Simulation summary

With HSE06, we obtain for Li4Ca2ThAs4 in Immm a theoretical smallest valence-to-conduction band separation at the same k-point of 0.97 eV, a theoretical band gap with SOC of 0.58 eV and a theoretical Eg^dir (with SOC) of 0.91 eV.